Computed values

Q: What does r²SCAN give for TiW2MoCo8 (space group No. 156)?
A: The density of states within about 0.4 eV of the Fermi energy is 1.103 states/eV per atom, the spin polarization near EF is -31.01 % and the maximum local spin moment is 1.708 μ_B.

Task: estimate the GGA-PBEsol result for Co7In (space group No. 225) (at 7.5 GPa).
Answer: density of states within about 0.2 eV of the Fermi energy 1.503 states/eV per atom, spin polarization near EF -73.45 % and maximum local spin moment 1.547 μ_B

Task: estimate the r²SCAN-L result for SnMo2S8 (space group No. 12).
Answer: density of states within about 0.4 eV of the Fermi energy 0.425 states/eV per atom

Task: estimate the LDA result for C2H6O6 (space group No. 14) (remark: doubtful).
Answer: harmonic mean of the directional hole effective masses 1.686 m0

Q: What does WC give for Si3C4 (space group No. 12) (+4.5% [100]/[010] shear strain)?
A: The calculated lowest direct bandgap is 1.378 eV.

Q: What does vdW-DF2 give for RhMnNi2Se8 (space group C2/m) (remark: not the ground state)?
A: The density of states within about 0.4 eV of the Fermi energy is 0.472 states/eV per atom, the spin polarization near EF is -12.46 % and the maximum local spin moment is 2.668 μ_B.

Task: estimate the GGA-PBEsol result for RhCo3Ag2 (space group Amm2).
Answer: calculated E_gap 0.00 eV

Q: What does HSE give for SrPb4Te2Se3 (space group No. 8)?
A: The calculated density is 7.309 g/cm3, the mean NN distance is 3.094 angstrom, the lattice parameter a is 14.16 angstrom, the cell length b is 6.380 angstrom, the lattice constant c is 10.01 angstrom and the lattice angle β of the conventional cell is 135.0 deg.

Q: What does PET-OMat-S (machine-learned potential) give for PdPt4Ni3 (space group No. 139) (biaxial ε∥ = +0.5%, (110) plane)?
A: The atomic volume is 13.9 Å3/atom.

Q: What does PBEsol+D3 give for ordered HgPb2Se0.5Te2.5 (space group No. 156) (remark: doubtful: the gap is so narrow that the bands may be crossed or inverted)?
A: The calculated lowest direct bandgap is 0.271 eV.

Task: estimate the r²SCAN result for MgGeO3 (space group P21/m) (+3% uniaxial strain along [010]).
Answer: electron effective mass 0.39 m0

Q: What does PBEsol+DMFT give for Sn4Co2PdNi (space group No. 38)?
A: The calculated E_gap is 0.00 eV.

Task: estimate the MACE-MPA-0 (machine-learned potential) result for HfMn2Hg3 (space group No. 123).
Answer: isotropic shear modulus μ (Hill approximation) 29.47 GPa, VRH Young's modulus 79.86 GPa, max. Γ phonon freq. (computed cell) 164.2 cm-1, Poisson's ratio (Hill) 0.355, longitudinal wave velocity of the polycrystalline aggregate 3.192 km s⁻¹ and polycrystalline transverse sound velocity 1.513 km s⁻¹

Q: What does r²SCAN+D3(BJ) give for LaFBr2 (space group No. 160)?
A: The atomic volume is 26.8 Å3/atom.

Task: estimate the HSE result for PdCd (space group No. 221) (lattice parameters set to PdIn values).
Answer: calculated E_gap 0.00 eV

Task: estimate the PBEsol+DMFT result for BaNi3Si (space group No. 129) (lattice parameters set to BaAu3Si values).
Answer: largest long-lived d-shell local moment in the paramagnetic state 0.597 μ_B, largest equal-time local magnetic moment of any d shell 1.011 μ_B and quasi-particle mass in units of the bare band mass 3.504

Task: estimate the r²SCAN result for ZrGeSi2O8 (space group No. 6).
Answer: average of the 6 shortest interatomic distances from the Zr site 2.059 angstrom

Task: estimate the GGA-PBEsol result for ZnGa2AsPO7 (space group R3).
Answer: enthalpy of formation -1.57 eV per atom

Q: What does optB88-vdW give for MnFeGe (space group Pmmn)?
A: The density of states within about 0.2 eV of the Fermi energy is 0.591 states/eV per atom, the spin polarization near EF is -43.01 % and the maximum local spin moment is 2.757 μ_B.

Task: estimate the HSE result for BaLa2Nb2O9 (space group No. 139).
Answer: atomic volume 14.1 Å3/atom

Task: estimate the PBEsol+DMFT result for FeCo4Ni (space group No. 191).
Answer: largest long-lived d-shell local moment in the paramagnetic state 2.219 μ_B and largest equal-time local magnetic moment of any d shell 2.574 μ_B

Q: What does HSE give for CaTiPb2O6 (space group F-43m)?
A: The atomic volume is 13.2 Å3/atom.

Q: What does DD-r²SCANH give for C13H11Br2N2Sb (space group Cm) (+2% biaxial strain in the (001) plane, other dimensions held)?
A: The calculated E_gap is 4.30 eV.

Task: estimate the r²SCAN+D3(BJ) result for C4F6 (space group No. 166) (+3% (0001) biaxial strain, out-of-plane dimension fixed).
Answer: calculated lowest direct bandgap 6.592 eV

Q: What does r²SCAN+D3(BJ) give for C5FeO5 (space group C2/c) (at 4 GPa) (remark: doubtful)?
A: The harmonic mean of the directional hole effective masses is 5.240 m0.

Task: estimate the r²SCAN result for BaTi2SnO6 (space group No. 123).
Answer: atomic volume 12.4 Å3/atom

Task: estimate the PET-OMAD-S (machine-learned potential) result for KGaS2 (space group No. 122).
Answer: enthalpy of formation -1.02 eV per atom

Task: estimate the MACE-MPA-0 (machine-learned potential) result for Sr2CaSn3O9 (space group No. 6) (remark: without LO-TO splitting).
Answer: highest optical phonon frequency at Γ 691 cm-1

Task: estimate the r²SCAN+SOC result for Sr2Ni6Sn (space group C2/m) (+0.5% uniaxial strain along [100]).
Answer: density of states within about 0.2 eV of the Fermi energy 0.861 states/eV per atom

Q: What does EAM (force field) give for Zr8Ni (space group No. 139) (remark: doubtful: it relaxed to a cell whose proportions differ from the given one's by over 8%)?
A: The C44 is 66.04 GPa and the Poisson's ratio (Hill) is 0.375.

Q: What does MACE-MPA-0 (machine-learned potential) give for ScNb4 (space group C2/m)?
A: The isotropic shear modulus μ (Hill approximation) is 16.04 GPa, the VRH Young's modulus is 46.12 GPa, the Poisson's ratio (Hill) is 0.438, the longitudinal wave velocity of the polycrystalline aggregate is 4.444 km s⁻¹, the polycrystalline transverse sound velocity is 1.479 km s⁻¹ and the Debye temperature (elastic) is 188.2 K.

Task: estimate the GGA-PBEsol result for B2NSb (space group No. 160).
Answer: atomic volume 11.8 Å3/atom